DFT results

With PET-OMat-S (machine-learned potential), we obtain for MoRu2Al in P4/mmm a Hill shear modulus of 113.9 GPa, a Hill Young's modulus EH of 295.0 GPa, a second-order elastic constant C11 of 336.6 GPa, a second-order elastic constant C12 of 189.7 GPa, a second-order elastic constant C13 of 187.7 GPa and a second-order elastic constant C33 of 350.6 GPa.

With PET-MAD-S 1.6 (machine-learned potential), we obtain for TiTa2Si2Ge4 in C2 a Hill shear modulus of 112.8 GPa, a Hill Young's modulus EH of 266.8 GPa, a highest Γ-point phonon frequency of the simulation cell of 329.8 1/cm, a ΔE_mix vs. C222 TiTa2Ge6 and C222 TiTa2Si6 of 12.77 meV/atom, a Poisson's ratio νH in the Hill approximation of 0.182 and a polycrystalline longitudinal elastic wave velocity vl of 5.633 km s⁻¹.

Calculations on Ti4TaRu5 in P4/mmm with PBEsol yield a Hill shear modulus of 109.8 GPa, a Hill Young's modulus EH of 285.8 GPa, a second-order elastic constant C11 of 420.3 GPa, a second-order elastic constant C12 of 133.8 GPa, a second-order elastic constant C13 of 157.1 GPa and a second-order elastic constant C33 of 431.1 GPa.

With EAM (force field), we obtain for Fe2Pd3Pt3 in Fmmm (remark: not the ground state) a Hill shear modulus of 71.46 GPa, a Hill Young's modulus EH of 195.6 GPa, a highest Γ-point phonon frequency of the simulation cell of 240.4 1/cm, a ΔE_mix vs. Pm-3m FePd3 and Pm-3m FePt3 of 33.51 meV/atom, a Poisson's ratio νH in the Hill approximation of 0.368 and a polycrystalline longitudinal elastic wave velocity vl of 4.740 km s⁻¹.

With PET-OMat-S+D3(BJ) (machine-learned potential), we obtain for Ga2Te2Se in Cc a Hill shear modulus of 18.93 GPa, a Hill Young's modulus EH of 46.51 GPa, a highest Γ-point phonon frequency of the simulation cell of 262.8 1/cm, a ΔE_mix vs. Cc Ga2Se3 and Cc Ga2Te3 of 2.211 meV/atom, a Poisson's ratio νH in the Hill approximation of 0.229 and a polycrystalline longitudinal elastic wave velocity vl of 3.145 km s⁻¹.

With SevenNet-l3i5 (machine-learned potential), we obtain for BaCa2PSb in P4mm a Hill shear modulus of 8.39 GPa, a Hill Young's modulus EH of 22.22 GPa, a second-order elastic constant C11 of 44.37 GPa, a second-order elastic constant C12 of 13.99 GPa, a second-order elastic constant C13 of 13.91 GPa and a second-order elastic constant C33 of 24.77 GPa.

With PET-OMat-S (machine-learned potential), we obtain for ordered Hf3.5Zr0.5FeNiAs2 in Cm a Hill shear modulus of 69.58 GPa, a Hill Young's modulus EH of 179.6 GPa, a highest Γ-point phonon frequency of the simulation cell of 270.6 1/cm, a ΔE_mix vs. Pm Zr4FeNiAs2 and Pm Hf4FeNiAs2 of 3.437 meV/atom, a Poisson's ratio νH in the Hill approximation of 0.290 and a polycrystalline longitudinal elastic wave velocity vl of 4.596 km s⁻¹.

With PET-OMat-S (machine-learned potential), we obtain for BaRh2Zn in R-3m a Hill shear modulus of 22.09 GPa, a Hill Young's modulus EH of 59.47 GPa, a second-order elastic constant C11 of 155.9 GPa, a second-order elastic constant C12 of 71.06 GPa, a second-order elastic constant C13 of 19.92 GPa and a second-order elastic constant C33 of 88.33 GPa.

With PET-OMAD-S (machine-learned potential), we obtain for LuSc3CS3 in Amm2 a Hill shear modulus of 68.75 GPa, a Hill Young's modulus EH of 170.0 GPa, a highest Γ-point phonon frequency of the simulation cell of 467.3 1/cm, a ΔE_mix vs. Cmmm Sc4CS3 and Cmmm Lu4CS3 of 8.490 meV/atom, a Poisson's ratio νH in the Hill approximation of 0.237 and a polycrystalline longitudinal elastic wave velocity vl of 6.147 km s⁻¹.

With PET-OMAD-S (machine-learned potential), we obtain for K4Ag2SbBi in Amm2 a Hill shear modulus of 10.03 GPa, a Hill Young's modulus EH of 25.06 GPa, a highest Γ-point phonon frequency of the simulation cell of 183.2 1/cm, a Poisson's ratio νH in the Hill approximation of 0.249, a polycrystalline longitudinal elastic wave velocity vl of 2.636 km s⁻¹ and an isotropic aggregate VS of 1.524 km s⁻¹.

With MACE-MPA-0 (machine-learned potential), we obtain for KYSiSe3S in P21 a Hill shear modulus of 11.68 GPa, a Hill Young's modulus EH of 29.65 GPa, a highest Γ-point phonon frequency of the simulation cell of 489.5 1/cm, a ΔE_mix vs. P21 KYSiS4 and P21 KYSiSe4 of 2.614 meV/atom, a Poisson's ratio νH in the Hill approximation of 0.269 and a polycrystalline longitudinal elastic wave velocity vl of 3.219 km s⁻¹.

Calculations on BaAlGa3O7 in P63 with MACE-MPA-0 (machine-learned potential) yield a Hill shear modulus of 66.56 GPa, a Hill Young's modulus EH of 170.8 GPa, a highest Γ-point phonon frequency of the simulation cell of 728.6 1/cm, a ΔE_mix vs. P63/m BaGa4O7 and P63/m BaAl4O7 of -5.575 meV/atom, a Poisson's ratio νH in the Hill approximation of 0.283 and a polycrystalline longitudinal elastic wave velocity vl of 6.505 km s⁻¹.

With MACE-MPA-0 (machine-learned potential), we obtain for Ga6PAs2Sb3 in Cm a Hill shear modulus of 28.98 GPa, a Hill Young's modulus EH of 73.59 GPa, a Poisson's ratio νH in the Hill approximation of 0.270, a Vickers hardness predicted by an empirical model of 4.375 GPa, a polycrystalline longitudinal elastic wave velocity vl of 4.236 km s⁻¹ and an isotropic aggregate VS of 2.378 km s⁻¹.

With PET-OMat-S (machine-learned potential), we obtain for PtPd2In in P4/mmm a Hill shear modulus of 43.37 GPa, a Hill Young's modulus EH of 119.1 GPa, a second-order elastic constant C11 of 185.4 GPa, a second-order elastic constant C12 of 144.4 GPa, a second-order elastic constant C13 of 138.9 GPa and a second-order elastic constant C33 of 187.2 GPa.

Calculations on La4PdPtN4 in Cmmm with r²SCAN yield a Hill shear modulus of 55.11 GPa, a Hill Young's modulus EH of 143.7 GPa, a ΔE_mix vs. I4/mmm La2PtN2 and I4/mmm La2PdN2 of -1.312 meV/atom, a Poisson's ratio νH in the Hill approximation of 0.304, a polycrystalline longitudinal elastic wave velocity vl of 4.798 km s⁻¹ and an isotropic aggregate VS of 2.547 km s⁻¹.

Calculations on YbHBr in P4/nmm with r²SCAN yield a Hill shear modulus of 18.00 GPa, a Hill Young's modulus EH of 42.99 GPa, a second-order elastic constant C11 of 90.59 GPa, a second-order elastic constant C12 of 13.44 GPa, a second-order elastic constant C13 of 13.20 GPa and a second-order elastic constant C33 of 16.25 GPa.